Calculated properties

With DD-PBE0 on HSE06 geometries, we obtain for Zn on Si's site in Si2N2O [Cmc21] (charge -1, spin 1/2, about C1 symmetry, nucleus: N with 2 Si at 1.65 to 1.67 Å and 1 Zn at 1.93 Å, 3.02 Å from the atom with the most spin) a ¹⁴N Fermi contact hyperfine constant of 11.0 MHz, a ¹⁴N anisotropic hyperfine constant b (A∥ = a + 2b) of 2.38 MHz, a quadrupolar coupling constant CQ for nitrogen-14 of -1.69 MHz and a net spin within the atom's Voronoi cell of 0.044 electrons.

Calculations on a Pt atom (bonded to 12 Pt at 2.74 to 2.83 Å; 4.6 Å into the electrode from the electrode's outer plane) in a stack of ZrO₂ (amorphous) between the (111) faces of two platinum electrodes with PBEsol ΔSCF on r2SCAN geometries (remark: atoms' shifts narrowly missed their lab check; one small model of the interface) yield a relative Pt 4f binding energy (mean line inside the electrode set to zero) of 0.01 eV, a Pt 4f core-level shift in the initial-state approximation, referenced to the mean line inside the electrode of 0.01 eV and a final-state component of the Pt 4f CLS (vs. mean line in the electrode interior) of 0.00 eV.

Calculations on gaseous IrCl2Br (name: bromodichloroiridium) with ωB97M-V without VV10//ωB97X-D3(BJ) (remark: not checked against measurements) yield an average static electronic dipole polarizability of 14.0 Å³.

With PBEsol + Boltzmann transport with a constant relaxation time, we obtain for tetragonal strontium copper germanide (SrCu₂Ge₂) [#139] (structure optimized with r2SCAN) (remark: the same calculation in r2SCAN missed its lab check on Hall coefficients for a constant mean free path) a low-field ordinary Hall constant at 295 K for a field applied along the a direction (positive if hole-like) of 1.64 ×10⁻¹⁰ m³/C, a low-field ordinary RH (295 K, H ∥ c) of -0.206 ×10⁻¹⁰ m³/C and an ordinary Hall effect (OHE) coefficient averaged over orientations at 295 K (weak field, negative for electrons) of 1.02 ×10⁻¹⁰ m³/C.

Calculations on the reaction Ru(C6H6)(chd)* → Ru(chd)* + C6H6* on Ru(0001) precovered with 10.1 H per nm² (1.59 nm² cell, chd: 1,3-cyclohexadiene) with optB88-vdW//rev-vdW-DF2 (remark: the same calculation in rev-vdW-DF2 missed its lab check on clean surfaces' barriers; the search may have missed a lower arrangement of the layer; the path may rise further; any barrier to entering the layer is left out; only an estimate, as no saddle converged) yield an ETS − E(gas-phase reactant) of -0.62 eV.

Calculations on the reaction C2H6* → C2H5* + H* on Al-terminated Al3Ta(110) with harmonic transition-state theory on r2SCAN+rVV10//rev-vdW-DF2 (remark: the same calculation in rev-vdW-DF2 missed its lab check on barriers) yield a log10 of the forward rate coefficient in s⁻¹ at 200 °C of -4.8, a log10 of the forward rate coefficient in s⁻¹ at 300 °C of -2.0, a log10 of the forward rate coefficient in s⁻¹ at 400 °C of 0.0, a log₁₀(k_−1/s⁻¹), reverse step, per site with θ = 1 for each reacting adsorbate, T = 300 °C of 3.8 and a log10 of the reaction probability per gas-surface collision at 300 °C of -14.2.

With PBE0-D3(BJ), we obtain for the gas-phase reaction Se(NEtMe)2 → Se(NHMe)(NEtMe) + C2H4 (remark: not checked against measurements) a ΔH‡ (298 K), one step of 258.5 kJ/mol and a one-step entropy change on activation at 298 K and 1 bar of -5 J/(mol K).

With PBEsol on r2SCAN+rVV10 geometries, we obtain for Ta in place of Hf paired with N in place of O at the 180° domain wall on (010) in polar orthorhombic (Pca21) Hf0.5Zr0.5O2 (tetragonal pattern: kept, polar layers: in register, cation order: alternating planes along c, defect charge: 0, positions in nonpolar parent cell: (0, 0, 0) and (0.25, -0.25, 0.25), O site coordination: 3, wall area per defect: 53 Å²) (remark: not checked against measurements) an abs(E_domain 1 − E_domain 2) of the defect of 0.391 eV.

Calculations on the reaction [C4H9S]* + HfCl4 → Cl* + [C4H9S]HfCl3 at a full inhibitor layer of butanethiol (bound by BuSH → C4H9S* + H*; 0.7 per nm²) on dried a-SiO₂ substrate with strained Si exposed at the surface and free OH at 1.4 groups/nm² (at a gas pressure of 10 Pa, in a 1.45 nm² simulation cell) with transition-state theory on ωB97M-V//r2SCAN+rVV10 (remark: not checked against measurements; one patch of a glass that a learned potential made; the slab has a lower form; with estimated vibrations) yield a decadic logarithm of the rate coefficient in s⁻¹ for reaction out of the adsorbed state at 250 °C of -3.7.

With ωB97M-V//ωB97X-D3(BJ), we obtain for the gas-phase dissociation ZnMeCl⁺ → ZnMe + Cl⁺ (remark: not checked against measurements) a ΔE_diss(0 K) of 7.35 eV.

With optB88-vdW//rev-vdW-DF2, we obtain for CoSi₂(110) (Co/Si termination) with a cyclopentadienyl adlayer (surface cell area 1.21 nm²) (remark: not checked against measurements; a forced packing, past saturation) an average formation energy per adsorbate at a coverage of 4.9 nm⁻², relative to gas-phase CH₄ and H₂ of 6.37 eV.

With a collision-limit estimate on r2SCAN-D4//PBE0-D3(BJ), we obtain for the gas-phase reaction [Al(NEt2)3]2 → 2 Al(NEt2)3 (remark: not checked against measurements) a log10 of an upper bound on the high-pressure rate constant in s⁻¹ at 200 °C of 3.4, a log10 of an upper bound on the high-pressure rate constant in s⁻¹ at 300 °C of 6.6 and a log10 of an upper bound on the high-pressure rate constant in s⁻¹ at 400 °C of 8.9.

Calculations on an O atom (bonded to 4 In at 2.14 to 2.33 Å) in amorphous ternary oxide containing indium and zinc in a mole ratio of 2 to 1 (pristine, quenched model 2) with HSE06 on r2SCAN geometries (remark: such values missed their lab check; a learned potential made the glass) yield a ¹⁷O quadrupole coupling constant (C_Q) of 1.42 MHz.

With r2SCAN+rVV10, we obtain for a free-standing slab model of the anatase (I41/amd) TiO₂ (100) surface containing 8 cation layers (2 by 1 cell, each surface having taken up 4 HF for every 72 Å²) (remark: not checked against measurements) a cation interlayer distance d_1,2, counted from the surface and averaged over the two sides of the slab of 1.945 angstrom, a cation interlayer distance d_2,3, counted from the surface and averaged over the two sides of the slab of 1.847 angstrom, a cation interlayer distance d_3,4, counted from the surface and averaged over the two sides of the slab of 1.926 angstrom and a cation interlayer distance d_4,5, counted from the surface and averaged over the two sides of the slab of 1.855 angstrom.

Calculations on a Zr-on-C substitution in 4H-SiC (polytype 4H, site C(k), defect charge +1, unpaired electrons: 1, Zr off-site after relaxation) with r²SCAN yield a smallest eigenvalue of the on-site force-constant matrix of Zr of 17.6 eV/Å², a Zr self-force constant in the principal direction of intermediate stiffness of 21.4 eV/Å² and a Zr self-force constant along the stiffest principal axis of 38.8 eV/Å².

With HSE06 on r2SCAN geometries, we obtain for an O atom (bonded to 1 In and 2 Ga at 1.87 to 2.07 Å) in amorphous InGaZnO4 (cooled at 3 K/ps) (defect-free, quenched sample 5) (remark: such values missed their lab check; a learned potential made the glass) a ¹⁷O quadrupole coupling constant (C_Q) of 5.45 MHz.